{"compound": "tetragonal S1 Sb4 Y5(001) surface", "space_group": "I4/m, no. 87", "system": "top layer S1 Sb4 Y5, then S1 Sb4 Y5", "method": "r2SCAN+rVV10", "scalar surface stress ½ Tr f (positive if tensile) [N/m]": 1.2}
{"compound": "CaPtIn", "space_group": "Pnma", "system": "(001) surface, ending in Ca over Pt", "method": "r2SCAN meta-GGA", "scalar surface stress ½ Tr f (positive if tensile) [N/m]": 0.5}
{"compound": "Sn3Te2S", "space_group": "Immm", "system": "(011) surface, ending in half a plane of S over Sn", "method": "r2SCAN+rVV10", "scalar surface stress ½ Tr f (positive if tensile) [N/m]": -0.3}
{"compound": "A15 Mo3Ga", "space_group": "Pm-3n", "system": "(211) surface, ending in Mo over MoGa", "method": "r2SCAN meta-GGA", "scalar surface stress ½ Tr f (positive if tensile) [N/m]": 2.7}
{"compound": "monoclinic Al3 Ca2 Cu2(001) surface", "space_group": "C2/m, no. 12", "system": "top layer half a layer of Al, then Cu", "method": "r2SCAN meta-GGA", "scalar surface stress ½ Tr f (positive if tensile) [N/m]": 0.8}
{"compound": "tetragonal Eu1 Ru2 Si2(001) surface", "space_group": "I4/mmm, no. 139", "system": "top layer half a layer of Eu, then Si", "method": "r2SCAN meta-GGA", "scalar surface stress ½ Tr f (positive if tensile) [N/m]": 0.0}
{"compound": "orthorhombic Bi1 Pd3(010) surface", "space_group": "Pmma, no. 51", "system": "top layer half a layer of PdBi, then 2 Pd", "method": "r2SCAN meta-GGA", "scalar surface stress ½ Tr f (positive if tensile) [N/m]": 1.6}
{"compound": "monoclinic Cu1 Ga1 Se1 Te1(010) surface", "space_group": "Cc, no. 9", "system": "top layer Cu, then GaTeSe", "method": "r2SCAN+rVV10", "scalar surface stress ½ Tr f (positive if tensile) [N/m]": 0.5}
{"compound": "RbCuO", "space_group": "I4/mmm", "system": "(110) surface, ending in 2 Rb over CuO2", "method": "r2SCAN meta-GGA", "scalar surface stress ½ Tr f (positive if tensile) [N/m]": 0.6}
{"compound": "orthorhombic C4 Nb1 Ta3(110) surface", "space_group": "Cmmm, no. 65", "system": "top layer half a layer of TaNb, then 2 C", "method": "r2SCAN meta-GGA", "scalar surface stress ½ Tr f (positive if tensile) [N/m]": 0.5}
{"compound": "BaSrAg2P2", "space_group": "P-3m1", "system": "(10-11) surface, ending in half a plane of Sr over Ag", "method": "r2SCAN+rVV10", "scalar surface stress ½ Tr f (positive if tensile) [N/m]": 0.1}
{"compound": "orthorhombic Mo2C(010) surface", "system": "top layer Mo2C, then Mo2C", "method": "r2SCAN meta-GGA", "scalar surface stress ½ Tr f (positive if tensile) [N/m]": 1.3}
{"compound": "monoclinic Fe1 Mo2 S4(001) surface", "space_group": "C2/c, no. 15", "system": "top layer half a layer of Fe, then S", "method": "r2SCAN meta-GGA", "scalar surface stress ½ Tr f (positive if tensile) [N/m]": -0.2}
{"compound": "B2 PdBe(110) surface", "system": "top layer PdBe, then PdBe", "method": "r2SCAN meta-GGA", "scalar surface stress ½ Tr f (positive if tensile) [N/m]": 3.0}
{"compound": "trigonal Ba6 Ni1 Pd1(10-10) surface", "space_group": "P-31c, no. 163", "system": "top layer half a layer of Ba4Ni2, then Ba4Pd", "method": "r2SCAN meta-GGA", "scalar surface stress ½ Tr f (positive if tensile) [N/m]": 0.0}
{"compound": "EuGe2-type CaSi2", "space_group": "P-3m1", "system": "(0001) surface, ending in half a plane of Ca over Si", "method": "r2SCAN meta-GGA", "scalar surface stress ½ Tr f (positive if tensile) [N/m]": 0.7}
{"compound": "monoclinic Ag1 Cr5 S8(001) surface", "space_group": "P21/m, no. 11", "system": "top layer Ag, then 2 S", "method": "r2SCAN meta-GGA", "scalar surface stress ½ Tr f (positive if tensile) [N/m]": -0.1}
{"compound": "orthorhombic Mg1 Si1 Sr1(001) surface", "space_group": "Pnma, no. 62", "system": "top layer Sr, then Si", "method": "r2SCAN meta-GGA", "scalar surface stress ½ Tr f (positive if tensile) [N/m]": 0.7}
{"compound": "AgCuPSe4", "space_group": "I-4", "system": "(100) surface, ending in Se over Se and AgCuP", "method": "r2SCAN+rVV10", "scalar surface stress ½ Tr f (positive if tensile) [N/m]": 0.1}
{"compound": "C15 GdRh2(100) surface", "system": "top layer half a layer of Gd, then 2 Rh", "method": "r2SCAN meta-GGA", "scalar surface stress ½ Tr f (positive if tensile) [N/m]": 1.7}
{"compound": "monoclinic Hf3 N4(201) surface", "space_group": "C2/m, no. 12", "system": "top layer N, then Hf", "method": "r2SCAN meta-GGA", "scalar surface stress ½ Tr f (positive if tensile) [N/m]": 2.0}
{"compound": "orthorhombic Ga1 La1 Pd1(001) surface", "space_group": "Pnma, no. 62", "system": "top layer Ga, then Pd", "method": "r2SCAN meta-GGA", "scalar surface stress ½ Tr f (positive if tensile) [N/m]": 0.9}
{"compound": "monoclinic Au1 Ru1 Te4(001) surface", "space_group": "P2/m, no. 10", "system": "top layer half a layer of Au, then Te", "method": "r2SCAN+rVV10", "scalar surface stress ½ Tr f (positive if tensile) [N/m]": 1.5}
{"compound": "monoclinic CoGe(010) surface", "system": "top layer CoGe, then CoGe", "method": "r2SCAN meta-GGA", "scalar surface stress ½ Tr f (positive if tensile) [N/m]": 2.2}
{"compound": "Zr4NbC5", "space_group": "I4/mmm", "system": "(110) surface, ending in Zr4NbC5 over Zr4NbC5", "method": "r2SCAN meta-GGA", "scalar surface stress ½ Tr f (positive if tensile) [N/m]": 2.7}
{"compound": "InIrO4", "space_group": "P21/c", "system": "(001) surface, ending in O over O and InIr", "method": "r2SCAN meta-GGA", "scalar surface stress ½ Tr f (positive if tensile) [N/m]": 2.3}
{"compound": "hexagonal Al5 Ba4(10-11) surface", "space_group": "P63/mmc, no. 194", "system": "top layer Ba, then Al (out of 3 Al), Ba, Al, Al, Ba, 2 Al (out of 3 Al) and Ba", "method": "r2SCAN meta-GGA", "scalar surface stress ½ Tr f (positive if tensile) [N/m]": 1.0}
{"compound": "tetragonal Ba3 Ir1 O7(101) surface", "space_group": "P4/mbm, no. 127", "system": "top layer BaO, then O", "method": "r2SCAN meta-GGA", "scalar surface stress ½ Tr f (positive if tensile) [N/m]": 0.5}
{"compound": "trigonal Ba3 Mn1 Nb2 O9(01-12) surface", "space_group": "P-3m1, no. 164", "system": "top layer half a layer of O, then BaNbO", "method": "r2SCAN+U", "scalar surface stress ½ Tr f (positive if tensile) [N/m]": 0.7}
{"compound": "SrCu2As2", "space_group": "I4/mmm", "system": "(101) surface, ending in As over Cu", "method": "r2SCAN meta-GGA", "scalar surface stress ½ Tr f (positive if tensile) [N/m]": 2.1}
{"compound": "monoclinic As3 Mo2(001) surface", "space_group": "C2/m, no. 12", "system": "top layer MoAs, then As", "method": "r2SCAN meta-GGA", "scalar surface stress ½ Tr f (positive if tensile) [N/m]": 1.6}
{"compound": "layered antiperovskite Na4OI2(001) surface", "system": "top layer I, then Na", "method": "r2SCAN meta-GGA", "scalar surface stress ½ Tr f (positive if tensile) [N/m]": 0.3}